Task: estimate the r2SCAN+rVV10 result for monoclinic calcium monocarbide (CaC) in C2/m.
Answer: elastic tensor component C44 5.6 GPa, elastic tensor component C55 14.2 GPa, elastic tensor component C66 9.5 GPa, elastic tensor component C15 -2.1 GPa, elastic tensor component C25 -1.5 GPa and elastic tensor component C35 0.6 GPa

Task: estimate the r2SCAN meta-GGA result for monoclinic disilver carbonate (Ag2CO3) in C2/c.
Answer: conduction-band density-of-states effective mass 0.58 mₑ, N_c at room temperature 1.1e+19 cm^-3, spacing of the two lowest CBs 2.81 eV, effective mass of a hole (m*_h) 1.7 mₑ, hole DOS mass m_dh 4.0 mₑ and effective density of states in the valence band at room temperature 2e+20 cm^-3

Task: estimate the r2SCAN meta-GGA result for Ca2Ir7Al12 in P-6.
Answer: volume-normalised absorption cross-section of a small spherical particle in water over 400–700 nm 18 μm²/μm³ and volume-normalised absorption cross-section of a small spherical particle in water over 700–1350 nm 5.6 μm²/μm³

Q: What does r2SCAN meta-GGA give for cubic Be13Pa in Fm-3c?
A: The elastic shear modulus is 135 GPa, the modulus of elasticity in tension is 300 GPa, the transverse contraction ratio is 0.11, the density is 4.35 g/cm³, the inverse volume compressibility is 127 GPa and the universal anisotropic index is 0.00.

Q: What does r2SCAN+rVV10 give for TlAgTeBr6 in P312?
A: The conduction-band density-of-states effective mass is 4.1 mₑ, the N_c at room temperature is 2.1e+20 cm^-3, the spacing of the two lowest CBs is 0.00 eV, the effective mass of a hole (m*_h) is 1.5 mₑ, the hole DOS mass m_dh is 2.4 mₑ and the effective density of states in the valence band at room temperature is 9.3e+19 cm^-3.

Q: What does r2SCAN meta-GGA give for trigonal F8HgLi2Rb3 in P-3m1?
A: The partial DOS of Hg 5d states at E_F per eV and Hg atom is 1.69 and the partial DOS of F 2p states at E_F per eV and F atom is 0.83.

Task: estimate the HSE06 hybrid DFT result for Ag2BiS3 in P-1.
Answer: calculated band gap including spin-orbit coupling 0.00 eV

Task: estimate the r2SCAN meta-GGA result for orthorhombic Ni5Pt2V in Pbam.
Answer: electronic DOS at the Fermi energy 1.21 per eV per atom

Q: What does r2SCAN meta-GGA give for RhV4S8 in P-1?
A: The plasma energy ħω_p is 0.51 eV, the square root of the mean-square Fermi velocity is 1.26 ×10⁵ m/s, the bulk resistivity × electron mean free path is 260 ×10⁻¹⁶ Ω m², the minimum plasma frequency is 0.35 eV, the largest principal plasma frequency is 0.69 eV and the electrical resistivity times electron mean free path (ρ·λ) for transport along the best axis is 168 ×10⁻¹⁶ Ω m².

Q: What does r2SCAN meta-GGA give for orthorhombic CaIrZn in Imma?
A: The interband imaginary permittivity ε″ at 3 eV is 8.7 and the interband imaginary permittivity ε″ at 5 eV is 5.4.

Task: estimate the r2SCAN meta-GGA result for tetragonal AuGe3La2Ni4 in P-4m2.
Answer: 5d-projected electron count per La site in the occupied bands 2.2, band center ε_5d − E_F of occupied La states -2.81 eV, 4f-projected electron count per La site in the occupied bands 0.2, band center ε_4f − E_F of occupied La states -1.92 eV, 3d-projected electron count per Ni site in the occupied bands 8.9 and band center ε_3d − E_F of occupied Ni states -1.79 eV

Task: estimate the HSE06 hybrid DFT result for triclinic C4H7N8NaO3 in P-1.
Answer: calculated band gap 4.62 eV